{"compound": "oxidative attack of aqueous HO2⁻ on the Ge–Si bond of the Ge(SiH3)2(OH)–SiH3 cluster model of SiGe", "system": "with 3 extra water molecules treated explicitly, 1 mol L⁻¹ etchant, oxidation via a multistep mechanism", "method": "PBE0-D3(BJ)/SMD//B3LYP-D4", "remark": "this method missed its lab check; the change with temperature is unreliable; ωB97M-V's barriers for Ge and SiGe are far above those from measured etch rates", "log10 of the Eyring rate constant per bond (s⁻¹) at 80 °C and 1 M etchant": 6.1}
{"compound": "the aqueous cleavage of the Si-Si bond of Si(SiH3)(PH2)(OH)-SiH3 (a cluster model of silicon with phosphorus) by HF", "system": "3 further explicit waters, etchant at 1 mol/L, associative path", "method": "DLPNO-CCSD(T)/CBS//B3LYP-D4 plus ωB97M-V/SMD solvation", "remark": "this method missed its lab check; the change with temperature is unreliable", "log10 of the Eyring rate constant per bond (s⁻¹) at 80 °C and 1 M etchant": -4.1}
{"compound": "aqueous cleavage of the Hf-O bond of Hf(OH)3-OTi(OH)3 (a cluster model of doped or mixed HfO2) by acid hydrolysis with H3O⁺", "system": "reactants plus 3 explicit H2O, etchant conc. 1 M, hydrolysis route", "method": "ωB97M-V/C-PCM//B3LYP-D4", "remark": "this method missed its lab check; the change with temperature is unreliable; the metal has fewer neighbors than in many solids, so may react far more easily than its film; the metal may hold too few waters; ωB97M-V's barriers on metals are below measured ones; forms with a further bridge, which can be much lower, were left out", "log10 of the Eyring rate constant per bond (s⁻¹) at 80 °C and 1 M etchant": -2.4, "log10 of the Eyring rate constant per bond (s⁻¹) at 160 °C and 1 M etchant": 0.2}
{"compound": "aqueous cleavage of the Si-N bond of Si(OSi(OH)3)(OH)2-NHSiH3 (a cluster model of nitride with silica on it) by HF", "system": "extra explicit waters: 3, etchant: 1 M, mechanism: associative", "method": "ωB97M-V/C-PCM//B3LYP-D4", "remark": "this method missed its lab check; the change with temperature is unreliable; ωB97M-V's Si-N barriers are far below those from measured etch rates", "log10 of the Eyring rate constant per bond (s⁻¹) at 80 °C and 1 M etchant": 5.7}